Calculated properties

formula, symmetry, case, method, remark, lowest optical phonon frequency at Γ (imaginary shown as negative) [1/cm]
SrSnO2, "P4mm, tetragonal", -, rev-vdW-DF2, -, 144.0
YAg3C, "Pm-3m, cubic", -, LDA, -, -51.57
ScBi2FeO6, "R3, rhombohedral", +1.5% (0001) biaxial strain, PBEsol, not the ground state, 76.87
4H-Ag, -, +1.5% [1-100] uniaxial strain, SCC-DFTB (tight binding), -, 30.85
IrCo3GeSi3, "R3, rhombohedral", pressure: 2.5 GPa, SevenNet-l3i5 (machine-learned potential), -, 94.13
ordered Si0.5Sn0.5, "Pmma, orthorhombic", -, PBEsol, -, 33.50
SnGe2O6, "C2/c, monoclinic", +0.5% (001) biaxial strain, PET-MAD-S 1.6 (machine-learned potential), -, 83.58
Be5CoO6, "Cm, monoclinic", -, MACE-MPA-0 (machine-learned potential), not the ground state, 118.8